| crystal | symmetry | functional | computed lowest direct bandgap [eV] | computed energy gap including spin-orbit interaction [eV] |
|---|---|---|---|---|
| Na2LiP | P63/mmc | HSE | 1.54 | 1.52 |